DFT results

Compound, System, Functional, Remark, Result
"Si(111), with one H on each top Si atom", "etch step (*Si)SiI3 + I2(g) → *SiI + SiI4(g) (I2 breaking the last Si-Si back bond; once the site has reacted with 2 HI), 1.15 nm² cell", RPBE//r²SCAN+rVV10, not checked against measurements, binding energy of the reactant to the surface (negative if bound) 0.04 eV
"OH-terminated SiO₂(101) (α-cristobalite, single silanols, 4.9 OH nm⁻²)", "etch step (*O)SiCl3 + HF(g) → *OH + SiCl3F(g) (HF breaking the last Si-O back bond; once the site has reacted with 2 HCl), 1.63 nm² cell", rev-vdW-DF2//r²SCAN+rVV10, not checked against measurements, binding energy of the reactant to the surface (negative if bound) -0.65 eV; energy of the separated products relative to the separated reactants -0.04 eV; E(adsorbed products) − E(separated reactants) -0.29 eV; desorption energy E_des of the volatile product 0.25 eV